DFT results

With PBE0-D3(BJ) on r2SCAN+rVV10 geometries, we obtain for the reaction C=C + HCl → C(Cl)-CH of one molecule with one C=C bond in hydrogenated amorphous carbon (a-C:H) with 36% H (modelled as C96H54) (at one 1.32 Å bond picked as typical, with the attacked C bonded to 3 C, and the double bond's other C to 1 H and 2 C at angles of 117° and 122° to the bond) (remark: not checked against measurements; the glass is a bond-switching model) an energy of the molecular precursor state relative to the gas-phase molecule plus the empty glass of 0.98 eV.